First-principles data

Crystal; Case; Functional; Remark; Apparent activation energy relative to the gas-phase reactant [eV]
the reaction MoCp2Cl2* → MoCpCl2* + (Cp)* on Mo(110) precovered with 3.4 C2H5 per nm²; 1.75 nm² cell; r²SCAN+rVV10//rev-vdW-DF2; "the same calculation in rev-vdW-DF2 missed its lab check on clean surfaces' barriers; any barrier to entering the layer is left out; only an estimate, as no saddle converged"; -2.07